Computed values

Experiment gives Ti (P63/mmc) a mean surface energy of 1.7 J/m². We ran MACE-MPA-0 (machine-learned potential) on a fcc Ti(1 1 0) slab (11.5 Å thick film) and found that its surface energy is 1.89 J m-2. When an ordered Ga₀.₂₅Al₀.₇₅P₀.₂₅As₀.₇₅(0 1 0) slab (Cm, #8) (4.0 Å thick film) is calculated with WC, the surface energy is 0.67 J m-2. When an ordered W₀.₇₅Mo₀.₂₅Si₂(0 1 0) slab (Immm, #71) (11.7 Å thick film) is calculated with GGA-PBEsol, the surface energy is 2.78 J m-2. We ran MACE-MPA-0 (machine-learned potential) on a vacancy-ordered double perovskite Cl₆Cs₂Sn(1 1 1) slab (12.4 Å thick film) and found that its surface energy is 0.07 J m-2. Experiment gives CZr (Fm-3m) a mean surface energy of 0.9 J/m². When a rock-salt CZr(0 0 1) slab (Fm-3m, #225) (11.8 Å thick film) is calculated with GGA-PBE, the surface energy is 1.59 J m-2. We ran r²SCAN on a CSiSn₂(11-20) slab (R3m, #160) (3.8 Å thick film) and found that its surface energy is 0.57 J m-2. When an AlSb(1 0 0) slab (I-4m2, #119) (21.7 Å thick film) is calculated with GGA-PBEsol, the surface energy is 0.53 J m-2. When a Co₂Rh(11-20) slab (P-3m1, #164) (6.5 Å thick film) is calculated with GGA-PBE, the surface energy is 2.19 J m-2. When an ordered In₀.₅Ga₀.₅Sb(11-20) slab (P3m1, #156) (11.1 Å thick film) is calculated with GGA-PBEsol, the surface energy is 0.40 J m-2. We ran LDA on a NbP(11-20) slab (P-6m2, #187) (11.6 Å thick film) (remark: doubtful: it includes the strain energy of another functional's geometry) and found that its surface energy is 2.67 J m-2. We ran GGA-PBEsol on a Ge₂NiPd(0 1 0) slab (P2₁/m, #11) (7.0 Å thick film) and found that its surface energy is 1.50 J m-2. We ran PET-OMAD-S (machine-learned potential) on a Mo₂W(0 1 0) slab (Cmmm, #65) (19.8 Å thick film) and found that its surface energy is 3.25 J m-2. We ran PET-OMat-S (machine-learned potential) on the (11-20) surface of GaAl4As3Sb2 (R3m) (6.2 Å film) and found that its surface energy is 0.58 J m-2. We ran r²SCAN on the (110) surface of AgPdAl2 (Fm-3m) (8.9 Å film) (remark: doubtful: it includes the strain energy of another functional's geometry) and found that its surface energy is 1.01 J m-2. We ran GGA-PBE on the (100) surface of WTiO4 (Imm2) (8.0 Å film) and found that its surface energy is 0.60 J m-2. We ran PET-OMat-S (machine-learned potential) on the (110) surface of VCoSi (F-43m) (7.7 Å film) and found that its surface energy is 2.51 J m-2. We ran PET-OMat-S (machine-learned potential) on a BGaSb₂(11-20) slab (R3m, #160) (4.0 Å thick film) and found that its surface energy is 0.40 J m-2. When an Al₂As₃Ga(11-20) slab (P3m1, #156) (10.0 Å thick film) is calculated with GGA-PBEsol, the surface energy is 0.77 J m-2. When a B1 BaO(0 0 1) slab (8.4 Å thick film) is calculated with GGA-PBEsol, the surface energy is 0.41 J m-2. When Cu (Fm-3m) is measured, the mean surface energy is 1.72 J/m² (solid at melting point). When a Cu(1 1 1) slab (Fm-3m, #225) (4.2 Å thick film) is calculated with r²SCAN (remark: doubtful: it includes the strain energy of another functional's geometry), the surface energy is 1.53 J m-2. We ran GGA-PBE on the (11-20) surface of HgZnSe2 (P3m1) (4.1 Å film) (remark: doubtful: it includes the strain energy of another functional's geometry) and found that its surface energy is 0.17 J m-2. We ran r²SCAN on a CrN₂Ti(1 1 0) slab (P4/mmm, #123) (4.2 Å thick film) (remark: doubtful: it includes the strain energy of another functional's geometry) and found that its surface energy is 1.52 J m-2. We ran PET-OMat-S (machine-learned potential) on a C₂InV(11-20) slab (R3m, #160) (6.8 Å thick film) and found that its surface energy is 1.38 J m-2. When a CoNiSi₂(0 1 0) slab (Pmc2₁, #26) (17.3 Å thick film) is calculated with MACE-MPA-0 (machine-learned potential), the surface energy is 2.96 J m-2.